DFT results

r²SCAN predicts that Br5 Mn1 Sc1 [C2/c, monoclinic] has a formation energy per atom of -1.70 eV/atom.
HSEsol gives LaPt2Ga2 [P4/nmm] (remark: without LO-TO splitting) a highest Γ-point phonon frequency of 235 cm-1.
PBEsol predicts that Li4 O5 U1 [I4/m, tetragonal] (under biaxial strain of +1.5% in the (001) plane) has an E(ε) − E(0) of 2.045 meV/atom and an avg. in-plane stress (+ = tension) of 2.127 GPa.
MACE-MPA-0 (machine-learned potential) predicts that Fe4Ir8In3Ga [Pm-3m] (remark: without LO-TO splitting) has a highest Γ-point phonon frequency of 226 cm-1.
PET-MAD-S 1.6 (machine-learned potential) gives As2 Pb1 Si1 [I-42d, tetragonal] a lowest optical phonon frequency at Γ (imaginary shown as negative) of 31.38 cm-1.
optB88-vdW gives Ga5 In1 P4 Sb2 [P3m1, trigonal] a cell volume per atom of 25.1 Å³/atom.
LDA predicts that Ir1 Mo2 O6 [P-3m1, trigonal] (10 GPa) (remark: not the ground state) has a net magnetic moment μ of 0.39 μB per atom.
r²SCAN predicts that Co1 Mn1 P1 [P-62m, hexagonal] has a bulk modulus of 171 GPa.
r²SCAN gives Ba6 Mg1 O2 Pb1 [Fm-3m, cubic] (under biaxial strain of +2% in the (001) plane) a cell volume per atom of 34.6 Å³/atom.
TASK predicts that Sr3MgFe2O9 [P3m1] has a net magnetic moment μ of 0.00 μB per atom.
PBEsol predicts that Au2 Se4 Si1 Zn1 [Pmn21, orthorhombic] has a theoretical minimum direct band gap of 0.816 eV.
RPA@r²SCAN gives CaBeSbH [P3m1] a formation energy per atom of -0.65 eV/atom.
PET-OMat-S (machine-learned potential) gives MoCr2C [Cmcm] (+0.75% uniaxial strain along [100]) an E(ε) − E(0) of 0.486 meV/atom and an axial stress under uniaxial loading (tensile positive) of 1.938 GPa.
r²SCAN gives C5 Hf2 Nb2 W1 [R3m, rhombohedral] (under biaxial strain of +1.6% in the (0001) plane) an electronic density of states near the Fermi level (within about 0.2 eV) of 0.262 states/eV per atom, an E(ε) − E(0) of 11.01 meV/atom and an avg. in-plane stress (+ = tension) of 9.270 GPa.
LDA gives gallium(III) antimonide (GaSb) (under biaxial strain of -0.8% in the (001) plane) an E(ε) − E(0) of 0.987 meV/atom and an avg. in-plane stress (+ = tension) of -0.727 GPa.
HSE06+D3 predicts that Xe [Fm-3m] (at 4 GPa) has a theoretical energy gap of 7.55 eV. When Xe (solid) at ambient pressure is measured, the band gap is 9.3 eV (at normal density).